Calculated properties

Calculations on In at the Pd position (site 3 of 3) in monoclinic intermetallic YPd6Cu6 (space group C2/m) (1-in-12 replacement) with DFT-r2SCAN yield an a-axis length of 9.884 Å, a b of 8.819 Å, a c of 4.981 Å, a mean dopant-site bond length (CN = 14) of 2.885 Å and a volume change per atom of 1.560 %. Calculations on vanadium at the Ta position in tetragonal intermetallic Ta2Pd3 (space group I4/mmm) (1-in-10 replacement) with DFT-r2SCAN yield an a-axis length of 2.806 Å, a c of 19.93 Å, a mean dopant-site bond length (CN = 12) of 2.766 Å and a volume change per atom of -1.088 %. Calculations on S at the Se position in orthorhombic AgNbO7Se2 (space group Cmcm) (1-in-8 replacement) with r²SCAN+D3(BJ) yield an a-axis length of 10.77 Å, a b of 7.767 Å, a c of 7.276 Å, a mean dopant-site bond length (CN = 3) of 1.553 Å and a volume change per atom of -0.089 %. Calculations on orthorhombic Y2ScInN4 (yttrium scandium indium nitride) (space group Pmm2) with DFT-r2SCAN yield an a-axis length of 4.777 Å, a b of 4.791 Å and a c of 9.377 Å. With DFT-r2SCAN, we obtain for tetragonal TiNb2TaC4 (titanium niobium tantalum carbide) (space group P4/mmm) an a-axis length of 4.442 Å and a c of 4.443 Å. Calculations on Fr2Ni3S4 (space group Fmmm) with DFT-r2SCAN yield an a-axis length of 5.939 Å, a b of 10.10 Å and a c of 15.48 Å. With DFT-r2SCAN, we obtain for Si at the Ge position in tetragonal HfTaGe (hafnium tantalum germanide) (space group I4/mmm) (1-in-10 replacement) an a-axis length of 3.850 Å, a c of 14.71 Å, a mean dopant-site bond length (CN = 9) of 2.751 Å and a volume change per atom of -0.283 %. With DFT-r2SCAN, we obtain for Bi at the Sn position in tetragonal intermetallic Hf4NiSn (space group P4/mcc) (1-in-4 replacement) an a-axis length of 6.634 Å, a c of 5.535 Å, a mean dopant-site bond length (CN = 10) of 2.987 Å and a volume change per atom of 0.848 %. Calculations on I substituting for Te in BeZn3Te4 (space group P-43m) (1 in 16) with DFT-r2SCAN yield an a-axis length of 6.034 Å, a mean dopant-site bond length (CN = 4) of 2.830 Å and a volume change per atom of 1.657 %. With DFT-r2SCAN, we obtain for Y2IrPt3Al4 (space group P-4m2) an a-axis length of 4.181 Å and a c of 10.35 Å. As measured, Cu3Ge (P63/mmc) has a = 4.169, c = 7.499 Å (D0_18, phase stable above 636 C). With DFT-r2SCAN, we obtain for hexagonal Cu3Ge (copper germanide) (space group P6_3/mmc) an a-axis length of 5.238 Å, a c of 4.167 Å, a crystallographic density D_x of 8.830 g/cc, an average nearest-neighbor distance of 2.569 Å and a shortest interatomic distance of 2.564 Å. With r²SCAN+rVV10, we obtain for monoclinic BiGeTe3 (space group P2_1/m) an a-axis length of 7.209 Å, a b of 4.195 Å, a c of 10.42 Å and an interaxial angle β in the conventional cell of 99.25 °. With DFT-r2SCAN, we obtain for Al at the Ga position (5-fold site) in hexagonal intermetallic CaPt4Ga6 (space group P-6m2) (1-in-18 replacement) an a-axis length of 7.417 Å, a c of 3.928 Å, a mean dopant-site bond length (CN = 5) of 2.578 Å and a volume change per atom of -0.150 %. With DFT-r2SCAN, we obtain for Cl at the I position (3-fold site) in rhombohedral CI12Zr6 (space group R-3) (1-in-24 replacement) an a-axis length of 14.79 Å, a c of 10.30 Å, a mean dopant-site bond length (CN = 2) of 2.574 Å and a volume change per atom of -0.636 %. With DFT-r2SCAN, we obtain for triclinic Hf3Sb (hafnium antimonide) (space group P1) an a-axis length of 5.664 Å, a b of 8.412 Å and a c of 8.413 Å. Calculations on Cd substituting for Ga in Cr3GaN (space group R-3m) (1 in 7) with DFT-r2SCAN yield an a-axis length of 5.381 Å, a c of 6.591 Å, a mean dopant-site bond length (CN = 12) of 2.755 Å and a volume change per atom of 0.912 %.